Calculated properties

LDA gives MgZn2AsClI2 (Pm) (remark: doubtful: it includes the strain energy of another functional's geometry) an energy of mixing ΔE_mix (reference states: Zn3AsClI2 and Mg3AsClI2, both in space group Pm) of -39.74 meV per atom.